DFT results

With DFT-r2SCAN, we obtain for the (0001) surface of Hf3ZrIn3 in P63/m (5.0 Å film) a mean distance to the nearest neighbour of 2.961 Å, a distance between the film's outermost nuclei of 3.244 Å and a shortest distance between two atoms of 2.914 Å.
Calculations on TaAsTe in Immm, #71 with DFT-PBEsol yield a volume of 20 Å³ per atom.
Calculations on a neutral vacancy on the P sublattice (V(P)) (site 1 of 3) in Sr₂CuNi₃P₄ in P4̄m2, #115 (pure-element reservoirs, 30-atom supercell) with BEEF-vdW (remark: doubtful: it includes the strain energy of another functional's geometry) yield a defect formation energy of 0.9 eV.
With DFT (LDA), we obtain for the (110) surface of Y3CTe in Cmcm (14.6 Å film) a density of states within about 0.2 eV of the Fermi level of 0.864 states/eV per atom.
With PET-OMAD-S (machine-learned potential), we obtain for ZnCdTaN3 in C2/m a volume of 11 Å³ per atom.
Calculations on TiTa₅Ni₂ in P4̄m2, #115 with PET-OMat-S (machine-learned potential) yield a bulk modulus of 179 GPa.
With HISS, we obtain for the (001) surface of Ca2Pd2Au3 in C2/m (12.8 Å film) a density of states within about 0.2 eV of the Fermi level of 0.274 states/eV per atom.
With r2SCAN+D3(BJ), we obtain for a neutral S-on-Mo antisite defect (S(Mo)) in WMo₂SnS₈ in P6̄m2, #187 (48-site supercell) a mean outward shift of the defect site's first shell of neighbours of 0.063 Å and a largest shift of a host atom of 0.170 Å.
With DFT-HSE06, we obtain for a substitutional Pb impurity at the Hf site (Pb(Hf)) in hafnium pentatelluride (HfTe₅) in Cmcm, #63 (1 in every 6 substituted) a calculated gap between filled and empty levels of 0.000 eV.
Calculations on the (10-11) surface of Ni3In2 in P63/mmc (8.5 Å film) with vdW-DF3-opt1 (remark: doubtful: it includes the strain energy of another functional's geometry) yield a surface energy of 1.4 J/m².
With DFT-r2SCAN, we obtain for Pd substituting for Ta in double perovskite Sr2AlTaO6 in Fm-3m (1 in 4) a lattice constant a of 7.779 Å, a mean distance from the doped site to its 6 nearest neighbours of 1.984 Å and a change in volume per atom of -0.574 %.
Calculations on the (010) surface of gallium monoxide (GaO) in Immm, #71 (4.0 Å slab) with r2SCAN+D3(BJ) yield an ionization potential of 5.9 eV.
With DFT-r2SCAN, we obtain for Ge₉C in R3m, #160 a density of states within about 0.2 eV of the Fermi level of 0.064 states/eV per atom.
With DFT-HSE06, we obtain for a substitutional In impurity at the Al site (In(Al)) (site 2 of 2) in ordered Ga₀.₅Al₀.₅P₀.₁₂₅As₀.₈₇₅ in R3, #146 (1 in every 8 substituted) a substitution energy of 0.5 eV.
Calculations on AgNCO in P2₁/m, #11 with rVV10 yield a hole mass (harmonic mean over directions) of 1.622 m_e.
Calculations on a substitutional Cl impurity at the S site (Cl(S)) (site 2 of 5) in a sheet of ZrSn₄S₁₀ (1 in every 20 substituted) with DFT-HSE06 (remark: doubtful) yield a net spin moment of the cell of 0.000 μB and a largest spin moment on one atom of 0.000 μB.
With DFT-PBEsol, we obtain for Ga₂Al₅PAs₆ in Cm, #8 a lattice constant a of 28.48 Å, a lattice constant b of 3.992 Å and a lattice constant c of 5.633 Å.
With DFT-PBEsol, we obtain for LiSr₄Nb₃O₁₂ in Im3̄m, #229 a mean electron mass of 0.72 electron masses.
Calculations on the (110) surface of Ta₄NbW in P4/mmm, #123 (9.2 Å slab) with r2SCAN+SOC yield a surface energy of 2.6 J/m².
Calculations on a neutral Sb-on-In antisite defect (Sb(In)) (site 3 of 4) in In₃As₂Sb in Pmm2, #25 (pure-element reservoirs, 24-atom supercell) with DFT-PBEsol (remark: doubtful) yield a defect formation energy of 1.4 eV.
Calculations on MgPt₃ in Pm3̄m, #221 with HSEsol yield a density of states within about 0.4 eV of the Fermi level of 0.626 states/eV per atom.
With DFT-PBEsol, we obtain for HfNi₂Cu in I4/mmm, #139 a density of states within about 0.2 eV of the Fermi level of 0.387 states/eV per atom, a mean Fermi velocity of 4.721 10⁵ m/s, a shear modulus (Hill average) of 76.36 GPa, a Young's modulus (Hill average) of 201.4 GPa, an elastic constant C11 of 249.9 GPa and an elastic constant C12 of 158.0 GPa.
Calculations on CaMgS2O8 in P-3m1 with DFT-PBEsol yield a volume of 12 Å³ per atom.
Calculations on ordered Hf₀.₅Ti₀.₅Pd₂ in Cmmm, #65 with DFT (LDA) yield an energy of formation of -0.7 eV per atom.
With DFT-r2SCAN, we obtain for a substitutional Cu impurity at the Fe site (Cu(Fe)) (next to 8 Fe) in Fe₃Ge in Fm3̄m, #225 (with 4.17% copper) a density of states within about 0.4 eV of the Fermi level of 0.754 states/eV per atom, a spin polarisation near the Fermi level of -51.15 %, a net spin moment of the cell of 55.57 μB and a largest spin moment on one atom of 2.760 μB.
Calculations on the (100) surface of GaAl4AsSb4 in Imm2 (8.6 Å film) with HSEsol (remark: doubtful: it includes the strain energy of another functional's geometry) yield a surface energy of 0.7 J/m².
With SOGGA, we obtain for the (11-20) surface of TaCoNiSi3 in R3m (7.7 Å film) (remark: doubtful: it includes the strain energy of another functional's geometry) a surface energy of 2.3 J/m².
Calculations on the (101) surface of LaRhAsF in P4/nmm, #129 (10.9 Å slab) with PET-MAD-S 1.6 (machine-learned potential) yield a surface energy of 1.1 J/m².
Calculations on a neutral vacancy on the S sublattice (V(S)) in Cs₂CoS₂F in P3̄m1, #164 (24-site supercell) with BEEF-vdW (remark: doubtful) yield a calculated gap between filled and empty levels of 0.000 eV.
With PBEsol+DMFT, we obtain for Ru₃Ir₈ in C2/m, #12 a largest lasting moment of a d shell in the paramagnet of 0.128 μB, a largest instantaneous moment of a d shell of 1.559 μB and a mass enhancement of the quasiparticles of 1.062.
Calculations on a neutral Sn vacancy in InGa2Sn in P4/nmm (32-atom cell, from the pure elements) with DFT (LDA) (remark: doubtful: it includes the strain energy of another functional's geometry) yield a defect formation energy of 0.3 eV.
Calculations on a neutral Se self-interstitial (Seᵢ) in TaW₃Se₅Te₃ in P3m1, #156 (pure-element reservoirs, 48-atom supercell) with MACE-MPA-0 (machine-learned potential) (remark: doubtful: it includes the strain energy of another functional's geometry) yield a defect formation energy of 2.4 eV.